{"formula": "fluorite-type CoSi2", "case": "+0.8% biaxial strain in the (001) plane", "xc": "MACE-MPA-0 (machine-learned potential)", "remark": "without LO-TO splitting", "ω_max(Γ) [cm⁻¹]": 323}
{"formula": "Cr2SiO4", "sg": "Fddd", "xc": "PBE+U", "max. atomic spin moment ms [Bohr magnetons]": 3.604}
{"formula": "Ag2PtF6 (silver platinum fluoride)", "sg": "P-3m1", "xc": "PET-MAD-S 1.6+D3(BJ) (machine-learned potential)", "min. optical phonon freq. at Γ (imag. as negative) [cm⁻¹]": -84.59}
{"formula": "TaSiC2", "sg": "R3m", "case": "-1.6% uniaxial strain along [1-100]", "xc": "r2SCAN", "average volume per atom [Å³/atom]": 12.2}
{"formula": "RuNi3Si8 (ruthenium nickel silicide)", "sg": "Cmmm", "xc": "GFN1-xTB (tight binding)", "remark": "without LO-TO splitting", "ω_max(Γ) [cm⁻¹]": 306}
{"formula": "YAlGa2N4", "sg": "I-4", "case": "+1.6% uniaxial strain along [001], other dimensions held", "xc": "optB88-vdW", "calculated band gap [eV]": 1.96}
{"formula": "SbIn", "sg": "C2/m", "xc": "PBEsol", "incompressibility [GPa]": 51, "expt.": "SbIn (zincblende, F-43m): bulk modulus 47 GPa"}
{"formula": "GdGa2AlO6 (gadolinium gallium aluminum oxide)", "sg": "R3", "xc": "HSE06", "net spin moment [μB per atom]": 0.70}
{"formula": "Tl2HCl", "sg": "P4/mbm", "xc": "PBE", "cell parameter a [Å]": 7.524, "lattice constant c [Å]": 3.644, "mass density [g/cm³]": 7.168, "average distance from each atom to its closest neighbor [Å]": 2.766}
{"formula": "ordered W0.5Mo0.5Si2", "sg": "C2/m", "case": "+0.75% biaxial strain in the (001) plane", "xc": "PBE", "cell parameter a [Å]": 8.577, "b-axis lattice constant [Å]": 3.250, "lattice constant c [Å]": 6.439, "mass density [g/cm³]": 7.853, "average distance from each atom to its closest neighbor [Å]": 2.621, "distance from tungsten to the closest atom in its first coordination shell [Å]": 2.631}
{"formula": "1T-HfSe2", "sg": "P-3m1", "xc": "LDA", "min. optical phonon freq. at Γ (imag. as negative) [cm⁻¹]": 104.7}
{"formula": "YNbO4 (yttrium niobium oxide)", "sg": "P2/c", "xc": "PBEsol", "incompressibility [GPa]": 161}
{"formula": "ordered Mo0.5W0.5O3", "sg": "Amm2", "case": "+1.6% biaxial strain in the (001) plane", "xc": "r2SCAN", "effective mass of electrons [mₑ]": 0.43}
{"formula": "Ga3AlAs4", "sg": "P3m1", "xc": "HSE06@PBE", "calculated band gap [eV]": 1.38, "expt.": "Ga0.75Al0.25As (alloy, F-43m): band gap 1.81 eV (film, 300 K, direct, reflectivity)"}
{"formula": "ordered In0.5Ga0.5As", "sg": "Cm", "xc": "PBE", "remark": "doubtful: it includes the strain energy of another functional's geometry", "relative energy vs. the Cm ordering with 56% heteroatomic pairs [meV per atom]": 10.19}
{"formula": "ordered Hf0.5Zr0.5C", "sg": "Cm", "xc": "LDA", "density of states within about 0.4 eV of the Fermi energy [states/eV per atom]": 0.154}